Computed values

- LuPt3B (P4mm): DFT (r2SCAN) incompressibility 202 GPa
- orthorhombic PdBr2F (No. 71): HSE06+D3 theoretical density 5.58 g/cm^3, energy relative to competing phases 68 meV atom⁻¹
- sarcopside-type nickel orthophosphate: r2SCAN+U+rVV10 incompressibility 117 GPa
- Mg16Cr7NbN24 (Pm): DFT (r2SCAN) V/N 11.9 A^3/atom
- BaSrCeBiO6 (P-1), (112) surface: r2SCAN+rVV10 IP 5.09 eV
- NbSi (Fm-3m), no spin: DFT (r2SCAN) formation energy per atom -0.23 eV atom⁻¹
- orthorhombic KAgZrS3 (No. 63): DFT (r2SCAN) incompressibility 39 GPa
- YPd2Al (P63/mmc), (10-16) surface: DFT (r2SCAN) surface energy per unit area 1.42 J m-2